{"formula": "SnReS4", "sg": "P-6m2", "case": "-3% uniaxial strain along [1-100]", "xc": "PBE+D3(BJ)", "density of electronic states g(E) within roughly 0.2 eV on either side of the Fermi level [states/eV per atom]": 0.369, "strain energy [meV per atom]": 5.162, "axial stress under uniaxial loading (tensile positive) [GPa]": -3.329}